DFT results

When InGa2YN4 (P-42m, #111) is calculated with GGA-PBE, the elastic stiffness constant C13 is 111.7 GPa, the elastic stiffness constant C33 is 192.4 GPa and the elastic stiffness constant C44 is 60.15 GPa.
We ran PBE+D3 on Al2AsSb (P-4m2, #115) and found that its elastic stiffness constant C13 is 44.24 GPa, its elastic stiffness constant C33 is 90.39 GPa, its elastic stiffness constant C44 is 43.73 GPa, its νH is 0.260, its Vickers hardness (empirical model) is 5.149 GPa and its polycrystalline P-wave velocity is 5.154 km/s.
We ran DFT-LDA on CsLaTe2 (R-3m, #166) and found that its elastic stiffness constant C13 is 21.91 GPa, its elastic stiffness constant C33 is 52.39 GPa, its elastic stiffness constant C44 is 21.50 GPa, its νH is 0.268, its polycrystalline P-wave velocity is 3.154 km/s and its S-wave velocity of the polycrystalline material is 1.774 km/s.
We ran DFT-LDA on Pb2SnI6 (P-3m1) and found that its elastic stiffness constant C13 is 20.23 GPa, its elastic stiffness constant C33 is 36.76 GPa, its elastic stiffness constant C44 is 15.33 GPa and its νH is 0.315.
When WGeSi (I4mm, #107) is calculated with GGA-PBEsol, the elastic stiffness constant C13 is 101.1 GPa, the elastic stiffness constant C33 is 453.7 GPa, the elastic stiffness constant C44 is 177.1 GPa, the νH is 0.186, the polycrystalline P-wave velocity is 6.236 km/s and the S-wave velocity of the polycrystalline material is 3.873 km/s.
We ran RPBE on Sr2SbF (P4/mmm, #123) and found that its elastic stiffness constant C13 is 11.74 GPa, its elastic stiffness constant C33 is 79.60 GPa, its elastic stiffness constant C44 is 18.32 GPa, its νH is 0.230, its polycrystalline P-wave velocity is 4.053 km/s and its S-wave velocity of the polycrystalline material is 2.400 km/s.
We ran GGA-PBEsol on WN (P-6m2, #187) (using the TaN cell parameters) and found that its elastic stiffness constant C13 is 217.0 GPa, its elastic stiffness constant C33 is 650.7 GPa, its elastic stiffness constant C44 is 84.88 GPa, its νH is 0.309, its polycrystalline P-wave velocity is 5.715 km/s and its S-wave velocity of the polycrystalline material is 3.006 km/s.
We ran DFT-LDA on In3GaSe3S (P3m1) and found that its elastic stiffness constant C13 is 12.94 GPa, its elastic stiffness constant C33 is 37.40 GPa, its elastic stiffness constant C44 is 8.37 GPa and its νH is 0.277.
Experimentally, ScAlO3 (perovskite, Pnma) has a longitudinal speed of sound of 10.08 km/s (isotropic aggregate) and a transverse speed of sound of 5.72 km/s (isotropic aggregate). We ran GGA-PBE on ScAlO3 (R3m) and found that its elastic stiffness constant C13 is 137.5 GPa, its elastic stiffness constant C33 is 290.6 GPa, its elastic stiffness constant C44 is 121.4 GPa, its νH is 0.288, its polycrystalline P-wave velocity is 9.244 km/s and its S-wave velocity of the polycrystalline material is 5.045 km/s.
When BaSnO2 (P4mm, #99) is calculated with rev-vdW-DF2, the elastic stiffness constant C13 is 49.26 GPa, the elastic stiffness constant C33 is 52.57 GPa, the elastic stiffness constant C44 is 36.36 GPa and the νH is 0.305.
When KTlI2 (P-3m1, #164) is calculated with GGA-PBE, the elastic stiffness constant C13 is 8.98 GPa, the elastic stiffness constant C33 is 20.47 GPa, the elastic stiffness constant C44 is 7.98 GPa, the νH is 0.306, the polycrystalline P-wave velocity is 2.062 km/s and the S-wave velocity of the polycrystalline material is 1.091 km/s.
When Al2PAs (R3m, #160) is calculated with GGA-PBEsol, the elastic stiffness constant C13 is 39.29 GPa, the elastic stiffness constant C33 is 149.4 GPa and the elastic stiffness constant C44 is 37.16 GPa.
We ran GGA-PBEsol on Cd3BeSe3Te (P3m1) and found that its elastic stiffness constant C13 is 37.11 GPa, its elastic stiffness constant C33 is 104.4 GPa, its elastic stiffness constant C44 is 14.85 GPa, its νH is 0.348, its polycrystalline P-wave velocity is 3.734 km/s and its S-wave velocity of the polycrystalline material is 1.804 km/s.
When MoP (I4_1md, #109) is calculated with GGA-PBEsol, the elastic stiffness constant C13 is 167.3 GPa, the elastic stiffness constant C33 is 326.6 GPa, the elastic stiffness constant C44 is 111.3 GPa, the νH is 0.284, the polycrystalline P-wave velocity is 7.341 km/s and the S-wave velocity of the polycrystalline material is 4.031 km/s.
We ran GGA-PBE on InLiS (P4/mmm, #123) and found that its elastic stiffness constant C13 is 1.29 GPa, its elastic stiffness constant C33 is 121.9 GPa, its elastic stiffness constant C44 is 9.31 GPa, its νH is 0.255, its polycrystalline P-wave velocity is 3.745 km/s and its S-wave velocity of the polycrystalline material is 2.148 km/s.
We ran GGA-PBE on B2NP (P3m1, #156) and found that its elastic stiffness constant C13 is 55.29 GPa, its elastic stiffness constant C33 is 643.8 GPa and its elastic stiffness constant C44 is 166.6 GPa.